scheelite-type BaMoO₄ (space group #88), +0.75% biaxial strain parallel to (001) by vdW-DF3-opt1 => calculated smallest direct gap 3.995 eV; vs experimental value: unstrained BaMoO4 (scheelite, I41/a): optical gap = 4.5 eV (powder, ball-milled 5 h at 500 rpm, crystallite size 24 nm, UV-Vis absorption)
1T-PdSe₂ by HSE06+D3(BJ) => lowest optical phonon at the zone centre (negative if imaginary) 132.3 cm⁻¹
rubidium lithium hydride Rb₄LiH₅ (space group #166) by r²SCAN => lowest optical phonon at the zone centre (negative if imaginary) -252.0 cm⁻¹, mean electronic relative permittivity 2.822, long-wavelength refractive index (mean over directions) 1.680, birefringence (extraordinary less ordinary index) -0.007
FeRu3Al4 (space group P4/mmm) by GGA-PBEsol => net moment 0.11 μB/atom
TiSnTaS6 (space group P3m1) by rVV10 => lattice constant a 3.533 Å, lattice constant c 17.53 Å, density 4.731 g/cm³, mean distance to the nearest neighbour 2.518 Å
cesium rubidium vanadium nitride CsRbV₂N₄ (space group #216), +1% axial strain in the [110] direction by PET-OMAD-S (machine-learned potential) => energy relative to the unstrained cell 0.591 meV/atom, uniaxial stress, positive in tension 1.088 GPa
cobalt zinc telluride CoZn₃Te₄ (space group #111) by PET-OMat-S (machine-learned potential) => energy of formation -0.29 eV/atom
cesium potassium hydride CsK₄H₅ (space group #12), -1.5% biaxial strain parallel to (001) by r²SCAN => volume 24.1 Å³/atom
Sc₂VPO₈ (space group #119) by GGA-PBEsol => highest zone-centre vibration of the computed cell 1028 cm⁻¹, energy of mixing from ScVO4 and ScPO4 in the I41/amd structure 6.864 meV/atom, hole mass (harmonic mean over directions) 5.167 m_e, shear modulus (Hill average) 66.33 GPa, Young's modulus (Hill average) 175.0 GPa, Poisson's ratio (Hill average) 0.319
CsPN2 (space group Fd-3m) by r²SCAN => volume 13.8 Å³/atom
Ge₃SeS₅ (space group #156) by rVV10 (remark: without LO-TO splitting) => top optical phonon 369 cm-1
FeCo₂Ni₅ intermetallic (space group #10) by r²SCAN => volume 10.7 Å³/atom